According to r²SCAN+rVV10, the reaction OH* + Si(OH)(OtBu)3 → C12H27O4Si* + H2O (Si(OH)(OtBu)3 = tris(tert-butoxy)(hydroxy)silane) at a full inhibitor layer of (dimethylamino)trimethylsilane (bound by SiMe3(NMe2) + H* → SiC3H9* + C2H7N; 0.7 per nm²) on methyl-functionalized amorphous SiO2 (model of SiOCH) with 2.8 Si-CH3/nm² and 1.4 OH/nm² (1.45 nm² cell) (remark: one patch of a glass that a learned potential made; the slab may have a lower form) has a smaller reactive H-O separation at the transition state of 1.08 Å, a longer of the two reacting H-O distances at the TS of 1.39 Å, a smaller reactive Si-O separation at the transition state of 1.75 Å and a longer of the two reacting Si-O distances at the TS of 2.06 Å.
At the r²SCAN+rVV10 level, the reaction O-H* + Hf(OiPr)4 → O-Hf(OiPr)3* + iPrOH (Hf(OiPr)4 = tetraisopropoxohafnium) at a full inhibitor layer of bis(dimethylamino)dimethylsilane (bound by SiMe2(NMe2)2 + H* → SiC4H12N* + C2H7N; 1.7 per nm²) on amorphous HfO2 with 6.7 OH/nm² (1.19 nm² cell) (remark: a surface atom is drawn up, over an unknown barrier; one patch of a glass that a learned potential made) shows a smaller reactive H-O separation at the transition state of 1.22 Å, a longer of the two reacting H-O distances at the TS of 1.22 Å, a smaller reactive Hf-O separation at the transition state of 2.10 Å and a longer of the two reacting Hf-O distances at the TS of 2.18 Å.
According to r²SCAN+rVV10, the reaction [C4H6O2]H* + RuO4 → [C4H6O2]ORuO2(OH)* at a full inhibitor layer of butanoic acid (bound by nPrCOOH → C4H7O2* + ½ H2; 5.6 per nm²) on bare TiN(100) (1.78 nm² cell) (remark: an unconfirmed saddle) has a reacting H-O distance at the transition state of 0.99 Å, a reacting C-O distance at the transition state of 2.14 Å and a reacting C-H distance at the transition state of 2.07 Å.
According to r²SCAN+rVV10, the reaction [C6H5N]H* + MoO2Cl2 → [C6H5N]MoOCl2(OH)* at a full inhibitor layer of aniline (bound by aniline + OH* → C6H6N* + H2O; 3.6 per nm²) on native oxide of Co metal (wurtzite CoO(0001) model, 5.7 bridging OH groups per nm²) (1.40 nm² cell) (remark: an unconfirmed saddle; its electronic state is in doubt) has a reacting H-O distance at the transition state of 1.14 Å, a reacting Mo-N distance at the transition state of 1.98 Å and a reacting N-H distance at the transition state of 1.40 Å.
According to r²SCAN+rVV10, the reaction [C8H17O3P]H* + RuO4 → [C8H17O3P]ORuO2(OH)* at a full inhibitor layer of octylphosphonic acid (bound by OctPO3H2 → PC8H18O3* + ½ H2; 5.4 per nm²) on bare Cu(111) (1.48 nm² cell) has a reacting H-O distance at the transition state of 1.15 Å, a reacting C-O distance at the transition state of 2.41 Å and a reacting C-H distance at the transition state of 1.42 Å.
According to r²SCAN+rVV10, the reaction [C6H5N]H* + HfCp(OMe)3 → [C6H5N]Hf(C5H5)(OMe)2* + MeOH (HfCp(OMe)3 = (cyclopentadienyl)trimethoxohafnium) at a full inhibitor layer of aniline (bound by aniline → C6H6N* + ½ H2; 2.7 per nm²) on W(110) (clean surface) (1.48 nm² cell) has a reacting H-O distance at the transition state of 1.13 Å, a reacting Hf-N distance at the transition state of 2.33 Å, a reacting N-H distance at the transition state of 1.40 Å and a reacting Hf-O distance at the transition state of 2.23 Å.